Calculations on Mg2Co3Ni3C2 [P4mm] with DFT-LDA (remark: doubtful: it includes the strain energy of another functional's geometry) yield a relative energy vs. Pmmm ordering of 4.677 meV atom⁻¹.